r2SCAN+rVV10 predicts that the reaction GeCl2(g) → GeCl2* (addition to dangling bonds; the Ge atom bridges the two sites) at neighbouring atoms of two dimers in one row (bare Ge and bare Ge) on bare Si(001)-2×1 surface (2.36 nm² surface cell) (remark: a state with two lone dangling bonds may have a lower, spin-polarized form) has a length of the new Ge-Ge bond in the product (shorter of two) of 2.53 Å and a length of the new Ge-Ge bond in the product (longer of two) of 2.56 Å.